At the rev-vdW-DF2 level, an ordered monolayer of the phosphonic acid C12H11O3P (R-PO(OH)2 → RPO3H* + ½ H2, R = biphenyl-4-yl) on bare W(110) (3.54 molecules per nm², 1 per cell) (remark: this kind of calculation missed its lab check; such changes were mostly too negative) shows a change in work function on coating of -2.17 eV.